First-principles data

We ran r2SCAN on La4Co3Ga16 (P4/mmm) and found that its PDOS(EF) of lanthanum 5d orbitals per eV per atom of La is 0.17, its PDOS(EF) of lanthanum 4f orbitals per eV per atom of La is 0.056, its PDOS(EF) of cobalt 3d orbitals per eV per atom of Co is 0.37, its PDOS(EF) of gallium 4s orbitals per eV per atom of Ga is 0.025 and its PDOS(EF) of gallium 4p orbitals per eV per atom of Ga is 0.12.
We ran r2SCAN on Y2Fe2Si2B (C2/m) and found that its PDOS(EF) of yttrium 4d orbitals per eV per atom of Y is 0.40, its PDOS(EF) of iron 3d orbitals per eV per atom of Fe is 0.53, its PDOS(EF) of silicon 3p orbitals per eV per atom of Si is 0.083 and its PDOS(EF) of boron 2p orbitals per eV per atom of B is 0.12.
When La5Mg4Sn (P4/mmm) is calculated with r2SCAN, the PDOS(EF) of lanthanum 5d orbitals per eV per atom of La is 1.18, the PDOS(EF) of lanthanum 4f orbitals per eV per atom of La is 0.11, the PDOS(EF) of tin 5s orbitals per eV per atom of Sn is 0.046 and the PDOS(EF) of tin 5p orbitals per eV per atom of Sn is 0.70.
We ran r2SCAN on Mg2ZrZn (Pmmm) and found that its PDOS(EF) of zirconium 4d orbitals per eV per atom of Zr is 1.28 and its PDOS(EF) of zinc 3d orbitals per eV per atom of Zn is 0.010.